{"formula": "O vacancy near the interface of monoclinic ZrO2 with its (001) face on amorphous SiO2", "case": "interface 2, depth 0.6 Å into a-SiO2, CN(Si) = 1, CN(Zr) = 1", "xc": "HISS", "remark": "one site in one model; the same calculation in HSE06 missed its lab check", "(0/-1) charge transition level above the VBM of monoclinic ZrO2 [eV]": 5.68}